Within HSE06 hybrid DFT, (H3O)Sc(H5O2)F5·2H2O [Pc] is found to have a calculated least direct gap of 8.35 eV and a calculated band gap with spin-orbit coupling of 8.29 eV.